Computed values

formula; symmetry; method; result
Bi3LaS6; P21/m, No. 11; r²SCAN+rVV10; "average QTAIM atomic volume of La 20.6 Å^3; average QTAIM atomic volume of Bi 22.6 Å^3; average QTAIM atomic volume of S 28.5 Å^3"
Rb3TeF7; P4/mbm, No. 127; r2SCAN meta-GGA; "average QTAIM atomic volume of Rb 26.8 Å^3; average QTAIM atomic volume of Te 13.0 Å^3; average QTAIM atomic volume of F 17.1 Å^3"
SnZnPr; P63/mmc, No. 194; r2SCAN meta-GGA; "average QTAIM atomic volume of Pr 22.8 Å^3; average QTAIM atomic volume of Zn 19.7 Å^3; average QTAIM atomic volume of Sn 33.3 Å^3"
Al4ScY; F-43m, No. 216; r2SCAN meta-GGA; "average QTAIM atomic volume of Y 16.7 Å^3; average QTAIM atomic volume of Sc 13.3 Å^3; average QTAIM atomic volume of Al 21.1 Å^3"
Zn2Na4GeSi; Amm2, No. 38; r2SCAN meta-GGA; "average QTAIM atomic volume of Na 10.8 Å^3; average QTAIM atomic volume of Zn 26.5 Å^3; average QTAIM atomic volume of Ge 43.3 Å^3; average QTAIM atomic volume of Si 42.5 Å^3"
Zr3Bi; P21/m; r2SCAN meta-GGA; "average QTAIM atomic volume of Zr 21.2 Å^3; average QTAIM atomic volume of Bi 32.9 Å^3"
SnRh4Sr2Sb3; P-4m2, No. 115; r2SCAN meta-GGA; "average QTAIM atomic volume of Sr 18.6 Å^3; average QTAIM atomic volume of Rh 22.4 Å^3; average QTAIM atomic volume of Sn 21.3 Å^3; average QTAIM atomic volume of Sb 24.1 Å^3"
Na2BaMgP2O8; P-3m1, No. 164; r2SCAN meta-GGA; "average QTAIM atomic volume of Na 8.5 Å^3; average QTAIM atomic volume of Ba 22.3 Å^3; average QTAIM atomic volume of Mg 4.5 Å^3; average QTAIM atomic volume of P 2.7 Å^3; average QTAIM atomic volume of O 15.2 Å^3"
Na3Cl; P4/mmm, No. 123; r²SCAN+rVV10; "average QTAIM atomic volume of Na 26.9 Å^3; average QTAIM atomic volume of Cl 35.3 Å^3"
Fe8Hf3Sc; R3m, No. 160; r2SCAN meta-GGA; "average QTAIM atomic volume of Sc 10.6 Å^3; average QTAIM atomic volume of Hf 14.7 Å^3; average QTAIM atomic volume of Fe 14.9 Å^3"
C12H12F6N2O4Si; P21/c, No. 14; r²SCAN+rVV10; "average QTAIM atomic volume of N 13.0 Å^3; average QTAIM atomic volume of H 4.1 Å^3; average QTAIM atomic volume of Si 2.3 Å^3; average QTAIM atomic volume of C 9.1 Å^3; average QTAIM atomic volume of O 16.7 Å^3; average QTAIM atomic volume of F 14.6 Å^3"
Cu4Y3Si2; P-62m, No. 189; r2SCAN meta-GGA; "average QTAIM atomic volume of Y 15.1 Å^3; average QTAIM atomic volume of Cu 17.1 Å^3; average QTAIM atomic volume of Si 23.7 Å^3"
Pu5Ga3; I4/mcm; r2SCAN meta-GGA; "average QTAIM atomic volume of Pu 24.0 Å^3; average QTAIM atomic volume of Ga 23.7 Å^3"
UMn2Al10; Cmcm; r2SCAN meta-GGA; "average QTAIM atomic volume of U 22.6 Å^3; average QTAIM atomic volume of Mn 21.0 Å^3; average QTAIM atomic volume of Al 14.4 Å^3"
ZrP2Se6; R3; r²SCAN+rVV10; "average QTAIM atomic volume of Zr 13.9 Å^3; average QTAIM atomic volume of P 14.9 Å^3; average QTAIM atomic volume of Se 33.4 Å^3"
CoAgNaBr4; I-4, No. 82; r²SCAN+U+rVV10; "average QTAIM atomic volume of Na 10.4 Å^3; average QTAIM atomic volume of Ag 22.6 Å^3; average QTAIM atomic volume of Co 14.7 Å^3; average QTAIM atomic volume of Br 38.7 Å^3"